| compound | space group | theory | result |
|---|---|---|---|
| Rb₆Cl₅F | C2/m | r²SCAN+rVV10 | volume 33 Å3/atom |
| La₄Sb₃Se | P2/c | r²SCAN+rVV10 | ⟨V_Bader⟩(La) 24.3 Å3; ⟨V_Bader⟩(Sb) 43.9 Å3; ⟨V_Bader⟩(Se) 36.4 Å3 |
| Nb₂V₃Al | P6₃/mmc | r2SCAN | Fermi-level density of states 1.01 per eV per atom |
| CsAc(TeO3)2 | C2/c | r2SCAN | energy above the hull (EAH) 9 meV/atom; cohesive energy E_c 4.57 eV/atom; ρ 5.64 g cm⁻³; formation enthalpy with spin-orbit coupling -1.974 eV/atom |
| LuOAt | P4/nmm | r²SCAN+rVV10 | O quadrupolar coupling magnitude 0.169 MHz; highest O NQR frequency 0.051 MHz; astatine electric field gradient (V_zz) -4.19 ×10²¹ V/m²; η_Q(At) 0.00 |
| Tl₅SbSe₆ | C2/m | r²SCAN+rVV10 | N_6s(E_F) of Tl in states/(eV·Tl atom) 0.11; N_6p(E_F) of Tl in states/(eV·Tl atom) 0.046; N_5s(E_F) of Sb in states/(eV·Sb atom) 0.079; N_5p(E_F) of Sb in states/(eV·Sb atom) 0.036; N_4p(E_F) of Se in states/(eV·Se atom) 0.21 |
| Ba₂MgAu₄In₃ | P4̄m2 | r2SCAN | CIE L* 84; CIELAB a* -3; CIELAB b* 3; CIE 1976 a,b chroma 4 |
| CdIn₂Cl₄ | Pbam | r²SCAN+rVV10 | hole effective mass along c 0.34 mₑ; effective mass of holes in the a direction 0.39 mₑ; m*_h,b 0.62 mₑ |
| Ca₄Mg₃In | R3̄m | r2SCAN | optical absorption per unit volume of a small spherical particle in water between 400 and 700 nm 29 μm²/μm³; optical absorption per unit volume of a small spherical particle in water between 700 and 1350 nm 8.4 μm²/μm³ |
| Zr₃Ni₂RhZn₃ | P6̄2m | r2SCAN | Zn 3d orbital occupancy per atom 9.9; mean energy of the filled zinc 3d states measured from the Fermi level -7.28 eV |
| Ni₂Pt₃Au | P4/mmm | r2SCAN | real permittivity ε′ at 633 nm -13; dielectric loss factor ε″ at 633 nm wavelength 21 |
| Ta₅W₄Mn | P4/mmm | r2SCAN | theoretical E_g^SOC 0.00 eV |
| EuI₂ (europium diiodide) | Pnma | r²SCAN+rVV10 | electron effective mass along b 0.60 mₑ; m_e*[001] 0.88 mₑ; effective electron mass in the a direction 0.99 mₑ |
| C19H17NaO19Zn3 | P1 | r²SCAN+rVV10 | nearest-neighbour H–O distance 0.97 Å; nearest-neighbour H–C distance 1.08 Å; nearest-neighbour C–O distance 1.24 Å; first-neighbor distance r(C–C) 1.39 Å; nearest-neighbour Zn–O distance 1.95 Å; nearest-neighbour Na–O distance 2.31 Å |
| Mn2NiAl | I-4m2 | r2SCAN | Fermi-level density of states 0.35 per eV per atom |
| ordered Zr₀.₅Ti₀.₅Nb₇ | Cmmm | r2SCAN | Fermi-level density of states 1.48 per eV per atom |
| V5Mn4Rh | P4/mmm | r2SCAN | μ_Rh -0.07 μB |
| TmNiSn | Pnma | r2SCAN | nearest-neighbour Ni–Sn distance 2.56 Å; nearest-neighbour Tm–Ni distance 2.95 Å |
| SrGdO(BO3) | Pnma | r2SCAN | effective mass of electrons 0.59 mₑ |
| B2 LiHg | - | r2SCAN | 11 component of the elastic stiffness tensor in Voigt notation 49.5 GPa; 12 component of the elastic stiffness tensor in Voigt notation 29.7 GPa; 44 component of the elastic stiffness tensor in Voigt notation 28.6 GPa |
| Ti₂Co₄Ga₃ | P3̄m1 | r2SCAN | ρλ along the worst axis 29.4 ×10⁻¹⁶ Ω m²; transport spin polarisation 88 % |
| BaAgTe₂S₄ | I4̄2m | r²SCAN+rVV10 | plasma energy 3.04 eV; rms Fermi velocity ⟨v_F²⟩^(1/2) 5.65 ×10⁵ m/s; λ × ρ_0 31.6 ×10⁻¹⁶ Ω m²; minimum plasma frequency 2.83 eV; maximum plasma frequency 3.14 eV; ρλ product along the best axis 31.4 ×10⁻¹⁶ Ω m² |
| Ba₃Pt₂As₄ | C2/m | r²SCAN+rVV10 | As 4p orbital occupancy per atom 4.0; mean energy of the filled arsenic 4p states measured from the Fermi level -3.16 eV |
| AcP₅ | P2₁/m | r²SCAN shifted to the HSE06 gap | static refractive index n(0) 3.14; high-frequency dielectric constant ε_∞ 9.83; index of refraction n for 589 nm light 3.59; long-wavelength Δn 0.280; optical anisotropy Δn (589 nm) 0.222; direct-transition absorption onset at α = 1 × 10⁴ cm⁻¹ 1.34 eV |